Simulation summary

compound, space group, functional, remark, calculated band gap [eV]
Zn6O(BO3)3(OH), R3c, HSE06, -, 4.76
Na3Pr2NdSe6, C2/m, HSE06, 4f levels left out, 2.49